1. V_O + 2F defect close to the β-Ga₂O₃(2̄01)/amorphous SiO₂ interface, 1.0 Å deep, β-Ga₂O₃ side of interface 1: r²SCAN (remark: one site in one model; not checked against measurements) total binding energy with respect to 2 isolated F atoms (positive = stable), with the charge state held at 0 9.93 eV, binding energy (positive if bound) relative to 2 free F atoms (Fermi level at the VBM of β-Ga2O3) 6.84 eV, binding energy (positive if bound) relative to 2 free F atoms (Fermi level at mid-gap of β-Ga2O3) 9.86 eV, binding energy (positive if bound) relative to 2 free F atoms (Fermi level at the CBM of β-Ga2O3) 9.93 eV
2. an O vacancy with added 2 F near the interface of orthorhombic Hf0.5Zr0.5O2(100) on amorphous Al2O3, 0.7 Å into the amorphous Al2O3 from interface 1: r²SCAN (remark: one site in one model; not checked against measurements) total binding energy with respect to 2 isolated F atoms (positive = stable), with the charge state held at +1 9.39 eV, total binding energy with respect to 2 isolated F atoms (positive = stable), with the charge state held at 0 12.84 eV, binding energy (positive if bound) relative to 2 free F atoms (Fermi level at the CBM of orthorhombic Hf0.5Zr0.5O2) 12.84 eV
3. O vacancy decorated with 2 F atoms near the amorphous Hf₀.₅Zr₀.₅O₂/amorphous SiO₂ interface, z = 1.2 Å into amorphous Hf₀.₅Zr₀.₅O₂, with z = 0 at interface 1: r²SCAN (remark: one site in one model; includes a wider rearrangement of the stack; not checked against measurements) total binding energy with respect to 2 isolated F atoms (positive = stable), with the charge state held at 0 12.62 eV, −ΔE for the capture of 2 free F atoms, EF at the CBM of a-Hf₀.₅Zr₀.₅O₂ 12.62 eV
4. missing oxygen atom with 2 added fluorine atoms near the Si(001)/Si₄O₅N₂ interface, z = 0.6 Å into amorphous Si₄O₅N₂, with z = 0 at interface 1: HSE (remark: one site in one model; its depth differs with its charge; not checked against measurements) total binding energy with respect to 2 isolated F atoms (positive = stable), with the charge state held at 0 11.25 eV, energy released on binding 2 free F atoms, EF = E_VBM of Si 11.25 eV, dissociation energy into 2 free F atoms, Fermi level at midgap of Si 11.25 eV, E_bind (positive = bound) referenced to 2 F atoms in vacuum, EF = EC of Si 11.25 eV